{"compound": "chalcopyrite magnesium silicon arsenide(1 1 0)", "space_group": "I-42d, tetragonal", "system": "8.4 Å film", "method": "r²SCAN", "mean NN distance [Å]": 2.380, "distance between the top and bottom atomic planes of the slab [Å]": 7.143, "minimum interatomic distance [Å]": 2.227}
{"compound": "Sb₂BiBrI₂(1 0 0)", "space_group": "P2₁, monoclinic", "system": "8.7 Å film", "method": "DFT-LDA", "remark": "doubtful: it includes the strain energy of another functional's geometry", "surface formation energy [J/m2]": 0.15}
{"compound": "SrTiGeO5", "space_group": "P21/c", "method": "r²SCAN", "theoretical largest spacing between adjacent energy levels near the Fermi level [eV]": 3.397, "theoretical energy of the lowest unoccupied state relative to the highest occupied state [eV]": 3.397}
{"compound": "Cu₃Sn(0001)", "space_group": "P6₃/mmc, hexagonal", "system": "10.8 Å film", "method": "PBEsol+D3", "density of electronic states g(E) within roughly 0.2 eV on either side of the Fermi level [states/eV per atom]": 0.399}